PBEsol+U gives CoSnF$_6$ (No. 148) an ε(0) of 5.7.
r²SCAN+SOC predicts that IrSbS$_4$ (No. 12) (remark: The undoped crystal's own electrons and holes change the coefficient by 10 μV/K or more up to 10¹⁸ per cm³ at 900 K, and the second set's often at heavier doping and lower temperature too. Those values hang on the gap, and on giving electrons and holes the same relaxation time. r2SCAN usually makes a gap too narrow. HSE06 gives these bands a gap of 1.78 eV) has an electrical conductivity per relaxation time σ/τ of the undoped material at 600 K of 0.00012 ×10¹⁸ per Ω m s and an electrical conductivity per relaxation time σ/τ of the undoped material at 900 K of 0.011 ×10¹⁸ per Ω m s.
r²SCAN+SOC predicts that hole carriers in Ag$_3$CrO$_4$F (No. 215) (remark: The undoped crystal's own electrons and holes change the coefficient by 10 μV/K or more up to 10¹⁸ per cm³ at 900 K, and the second set's often at heavier doping and lower temperature too. Those values hang on the gap, and on giving electrons and holes the same relaxation time. r2SCAN usually makes a gap too narrow. HSE06 gives these bands a gap of 2.45 eV) has a peak thermoelectric power factor per relaxation time at 300 K of 15 ×10¹⁰ W/(m K² s), a peak thermoelectric power factor per relaxation time at 600 K of 32 ×10¹⁰ W/(m K² s) and a peak thermoelectric power factor per relaxation time at 900 K of 42 ×10¹⁰ W/(m K² s).
r2SCAN gives Ba$_4$Mg(CN$_2$)$_4$F$_2$ (No. 14) an average on-site IFC (Ba) of 95 N/m, an average on-site IFC (Mg) of 120 N/m, an average on-site IFC (C) of 870 N/m, an average on-site IFC (N) of 479 N/m and an average on-site IFC (F) of 62 N/m.
r2SCAN predicts that Na$_3$In(PO$_4$)$_2$ (No. 12) has a d$_{NN}$(P–O) of 1.51 Å, a d$_{NN}$(In–O) of 2.14 Å and a d$_{NN}$(Na–O) of 2.26 Å.
r2SCAN gives BaErCuS$_3$ (No. 63) (600 K) a median heat-carrier speed in the least thermally conductive direction of 1.5 km/s and a median lifetime of phonons carrying heat along the worst-conducting direction of 7.7 ps.
HSE06 predicts that C$_{16}$H$_{20}$CuN$_4$O$_6$ (No. 2) has an optical permittivity ε$_{opt}$ of 2.77, an index of refraction (n) of 1.66, an optical birefringence of 0.314, a sub-bandgap reflectance of 0.062 and an optical polarizability of 37.0 Å³ per formula unit.
r2SCAN gives Na2TiI6 (P21/c) a hole polaron binding energy (Fröhlich model) of 52 meV and a large-polaron binding energy for electrons of 64 meV.
HSE06+SOC gives CB electrons in Ag$_3$Sn$_2$Si$_3$P$_6$ (No. 217) a Seebeck coefficient (1e+18 cm⁻³ doping, 300 K) of -480 μV K⁻¹, a Seebeck coefficient (1e+19 cm⁻³ doping, 300 K) of -286 μV K⁻¹, a Seebeck coefficient (1e+20 cm⁻³ doping, 300 K) of -119 μV K⁻¹ and a Seebeck coefficient (1e+21 cm⁻³ doping, 300 K) of -43 μV K⁻¹.
HSE06 gives Ca$_3$SiO$_4$Br$_2$ (No. 2) an optical permittivity ε$_{opt}$ of 3.05, an index of refraction (n) of 1.75, an optical birefringence of 0.027, a sub-bandgap reflectance of 0.074 and an optical polarizability of 17.3 Å³ per formula unit.
r²SCAN+SOC gives Cu2MoTe4 (I-42m) (remark: The undoped crystal's own electrons and holes change the coefficient by 10 μV/K or more up to 10¹⁹ per cm³ at 600 K and up to 10²⁰ at 900 K, and the second set's often at heavier doping and lower temperature too. Those values hang on the gap, and on giving electrons and holes the same relaxation time. r2SCAN usually makes a gap too narrow. HSE06 gives these bands a gap of 0.71 eV) a conductivity-to-relaxation-time ratio (undoped, a direction, 300 K) of 0.00083 ×10¹⁸ per Ω m s, a conductivity-to-relaxation-time ratio (undoped, a direction, 600 K) of 0.17 ×10¹⁸ per Ω m s, a conductivity-to-relaxation-time ratio (undoped, a direction, 900 K) of 1.2 ×10¹⁸ per Ω m s, an undoped electrical conductivity over relaxation time along the c axis at 300 K of 0.00046 ×10¹⁸ per Ω m s, an undoped electrical conductivity over relaxation time along the c axis at 600 K of 0.060 ×10¹⁸ per Ω m s and an undoped electrical conductivity over relaxation time along the c axis at 900 K of 0.42 ×10¹⁸ per Ω m s.
r2SCAN gives FeAsP (No. 14) (600 K) a median mean free path of heat-carrying phonons of 38 nm, a κ-weighted median phonon speed of 3.9 km/s and a median phonon scattering time for heat-carrying modes of 9.0 ps.
r2SCAN gives Sr$_2$ScSbO$_6$ (No. 14) (600 K) a wavenumber below which vibrational modes carry 50% of the heat current of 70 cm-1 and a wavenumber below which vibrational modes carry 90% of the heat current of 360 cm-1.
r2SCAN gives D022 Mn$_3$Ge a per-axis rms displacement of Mn atoms from equilibrium at 0 K of 0.041 Å and a per-axis rms displacement of Ge atoms from equilibrium at 0 K of 0.038 Å.
r²SCAN+rVV10 predicts that ZnBeTe$_2$ (No. 115) (300 K) has a wavenumber below which vibrational modes carry 50% of the heat current of 48 cm-1 and a wavenumber below which vibrational modes carry 90% of the heat current of 92 cm-1.
r²SCAN+SOC predicts that silver bismuth telluride (AgBiTe$_2$) (No. 166) (remark: The undoped crystal's own electrons and holes change the coefficient by 10 μV/K or more up to 10²⁰ per cm³ at 300 K, up to 10²⁰ at 600 K and up to 10²¹ at 900 K, and the second set's often at heavier doping and lower temperature too. Those values hang on the overlap, and on giving electrons and holes the same relaxation time. r2SCAN can close a real gap. HSE06 gives these bands a gap of 0.15 eV) has an electrical conductivity per relaxation time σ/τ of the undoped material at 300 K of 8.1 ×10¹⁸ per Ω m s, an electrical conductivity per relaxation time σ/τ of the undoped material at 600 K of 22 ×10¹⁸ per Ω m s and an electrical conductivity per relaxation time σ/τ of the undoped material at 900 K of 40 ×10¹⁸ per Ω m s.